DFT results

compound; symmetry; system; theory; remark; result
missing O atom near the interface of an Al2O3 film on GaN(0001); -; 4.8 Å into the amorphous Al2O3 from interface 1, the Ga face, (0001), of GaN against Al2O3, total charge 0, reaction: the O vacancy + H2 → 2 H on its cations; HISS; "one path at one site in one model; not checked against measurements"; "forward barrier 1.10 eV; reverse barrier 2.38 eV; reaction energy (final less initial state) -1.28 eV"
free pair of neutral iron and krypton atoms; -; lowest electronic state found, classical scattering by the repulsive part of the potential, Kr striking Fe at rest, by laboratory energy; scalar-relativistic r2SCAN; not checked against measurements; "nuclear stopping cross section (at 250 eV) 461 eV Å²; nuclear stopping cross section (at 750 eV) 857 eV Å²; nuclear stopping cross section (at 2501 eV) 1550 eV Å²; nuclear stopping cross section (at 7502 eV) 2340 eV Å²"
the aqueous cleavage of the Si-Si bond of Si(OH)3-SiH3 (a cluster model of silicon) by F⁻; -; 6 further explicit waters, etchant at 1 mol/L, associative path; ωB97M-V/SMD//B3LYP-D4; this method missed its lab check; "gas-phase electronic part of the Gibbs energy barrier at 25 °C -81.0 kJ/mol; continuum solvation part of the Gibbs energy barrier at 25 °C 68.4 kJ/mol; zero-point part of the Gibbs energy barrier at 25 °C 1.9 kJ/mol; thermal enthalpy part of the Gibbs energy barrier at 25 °C 2.3 kJ/mol; entropic (-TΔS) part of the Gibbs energy barrier at 25 °C 47.8 kJ/mol"
dissociative ionization of gaseous Si(SiH3)F by electron impact to give SiF + SiH3⁺ + 2 e⁻; -; -; PBE0-D3(BJ)//ωB97X-D3(BJ); not checked against measurements; thermochemical threshold energy at 0 K 10.57 eV
(2×1)-O/Mo(110) with 1/2 ML of O at 3-fold sites; -; HfCl4 adsorbed, 1.12 nm² cell; r2SCAN+rVV10; -; "shortest distance from the molecule's Hf to the surface's O 2.16 Å; shortest distance from the molecule's Cl to the surface's Mo 2.61 Å; elongation of the molecule's most stretched Hf-Cl bond on adsorption 12 %; net Bader charge of the adsorbed molecule 0.05 e"
V_O near the orthorhombic Hf0.5Zr0.5O2(100)/amorphous SiO2 interface; -; 0.7 Å into the orthorhombic Hf0.5Zr0.5O2 from interface 1, total charge 0, reaction: the O vacancy + H2 → 2 H on its cations; HISS; "one path at one site in one model; the H2 is bound to the site; a doubtful saddle; no saddle lies above both ends; more than one step, with one saddle converged; not checked against measurements"; energy of the transition state relative to the neutral site alone and H2 in the gas 0.81 eV
B4C; Cm, No. 8; interstitial Mo atom; r2SCAN; "the spin is unsure; a lower state may be missing"; "unpaired electrons (charge +2) 0.0; unpaired electrons (charge +1) 1; unpaired electrons (charge 0) 0.0; unpaired electrons (charge -1) 1; unpaired electrons (charge -2) 0.0; local moment on the Mo atom (charge +1, in its PAW sphere) 0.63 μB"
hydrogen interstitial defect in a-In-Ga-O, In/Ga = 3/1; -; 180-atom sample no. 1; HSE06 (relaxed in HSE06); "a learned potential made the glass; not checked against measurements; the RPA puts such levels lower in energy"; "transition level below conduction band (+1/-1, between each charge's most stable site, counting only the hydride at -1) -1.06 eV; transition level below conduction band (+1/-1, between each charge's most stable site) -0.56 eV"
the product complex of the gas-phase ligand exchange Pt(CH2CHCH2)2 + Al(CH3)3 → Pt(CH2CHCH2)(CH3) + Al(CH2CHCH2)(CH3)2; -; singlet; ωB97X-D3(BJ); -; "Al-C distance (bond that the reaction forms) 2.03 Å; Al-C Mayer bond order (bond that the reaction forms) 0.90"
free pair of neutral titanium and zirconium atoms; -; lowest electronic state found, relative to the separate atoms; scalar-relativistic Hartree-Fock; not checked against measurements; interaction energy (2 Å apart) 3.140 eV
second intermediate in the aqueous oxidation of the Ge-Ge bond of GeF3-GeH3 (a cluster model of germanium) by HO2⁻; -; "3 further explicit waters, etchant at 1 mol/L, multistep oxidation; at this point: adduct"; B3LYP-D4/C-PCM; -; Ge-Ge distance (bond to the leaving group) 2.461 Å
α-quartz SiO2(0001) with 9.7 geminal silanols per nm²; -; etch step (*O)2SiF(OH) + HCl(g) → (*O)2SiClF + H2O(g) (HCl replacing OH), 1.44 nm² cell; r2SCAN+rVV10; -; change in the cell's outward dipole (after the step, with any gaseous product gone, from the surface before the step) -0.02 e Å
the gas-phase dissociation GeMe3 → GeMe2 + CH3; -; -; B2GP-PLYP-D3(BJ)//ωB97X-D3(BJ); "not checked against measurements; a structure keeps a stray imaginary mode"; bond dissociation energy at 0 K 2.05 eV
P_Co at the Σ11 (113)[1-10] symmetric tilt grain boundary in CaF2-type CoSi2; -; one solute atom per 0.94 nm²; PBEsol; "not checked against measurements; the solute relaxes over 1 Å off that site"; segregation energy from a substitutional site in bulk CoSi2 (negative if bound) (most stable site) -0.28 eV
alpha-Al2O3; R-3c; Si on Al's site next to a vacancy of O, charge -2, spin 1/2, about C1 symmetry, nucleus: O with 3 Al at 1.78 to 1.85 Å, 2.37 Å from the atom with the most spin; PBEsol on HSE06 geometries; the sign means little, as η is near 1; quadrupole coupling eQVzz/h of ¹⁷O -2.06 MHz
heteroepitaxial GaP on Si(001) constrained to the substrate's in-plane lattice constant; -; model's 40 Ga atoms bonded to four P in the GaP in a stack; PBEsol on HSE06 geometries; "atoms' shifts narrowly missed their lab check; one small model of the interface"; "mean initial-state Ga 2p binding-energy shift (relative to the mean line inside the GaP) 0.00 eV; lowest initial-state Ga 2p binding-energy shift (relative to the mean line inside the GaP) -0.03 eV; highest initial-state Ga 2p binding-energy shift (relative to the mean line inside the GaP) 0.03 eV"